intermetallic PtCoNi6 in P4/mmm, No. 123; LAK; magnetic moment 0.89 μB per atom
ordered GaP0.5As0.5 in P-4m2, No. 115, on the lattice of In2PAs; PET-OMAD-S (machine-learned potential) (remark: without LO-TO splitting); highest-frequency Γ mode without LO–TO splitting 261 1/cm
Ca2TiVO6 (calcium titanium vanadium oxide) in P4/mmm, No. 123, at 1.5 GPa; HSE06 (remark: doubtful); largest local magnetic moment (spin contribution) 0.778 Bohr magnetons
ordered Hf0.6Zr0.4Se2 in P-3m1, No. 164, -0.5% biaxial strain in the (0001) plane; HSE06@PBE; theoretical minimum direct energy gap 2.055 eV
YVO3 (yttrium vanadium oxide) in Pm-3m, No. 221; GGA-PBE (remark: doubtful: it includes the strain energy of another functional's geometry); formation enthalpy -2.65 eV/atom
B2 TiCo; GGA-PBE; a-axis lattice constant 2.985 Å; crystal density 6.665 g/cc; average nearest-neighbor distance ⟨d_NN⟩ 2.585 Å; vs measured: a = 3 Å (cP2)
PdRu3 in Pm-3m; r²SCAN; DOS near E_F (about ±0.2 eV) 1.135 states/eV per atom; average electron speed at the Fermi level 5.300 10⁵ m/s
HfZr2S6 (hafnium zirconium sulfide), sheet, +1.5% uniaxial strain in its plane, at right angles to a shortest lattice vector; GGA-PBE; electron affinity (EA) 5.30 eV
HgZnTe2 in P-4m2, -1.5% uniaxial strain along [110]; PBE+D4 (remark: without LO-TO splitting); highest-frequency Γ mode without LO–TO splitting 146 1/cm
In8N5P3 in P3m1; GGA-PBE; average volume per atom 19.5 Å^3/atom
ordered Sn0.5Si0.5O2 in Cc, No. 9; MACE-MPA-0+D3(BJ) (machine-learned potential); average volume per atom 18.4 Å^3/atom
ordered NaBa1.5Sr1.5 in R3m, No. 160; SevenNet-0 (machine-learned potential) (remark: without LO-TO splitting); highest-frequency Γ mode without LO–TO splitting 97 1/cm